Computed values

Within r²SCAN, Zn2SO [P-4m2] is found to have a frequency of the highest optical mode at Γ in the computed cell of 433.7 cm⁻¹. Within r²SCAN, Co1 F6 W1 [R3̄] (at the lattice parameters of MnWF₆) (remark: doubtful: it relaxed to a cell whose proportions differ from the given one's by over 8%) is found to have a total magnetic moment per atom of 0.12 μ_B/atom.